HSE06 predicts that CaSn2O5(110) (P-1, #2) (O termination above 2 O, from the bulk band edges) has an ionization potential of 7.76 eV.
HSE06 predicts that CaZn3(CO3)4(10-11) (R32, #155) (2 O termination above Zn, from the bulk band edges) has an ionization potential of 8.09 eV.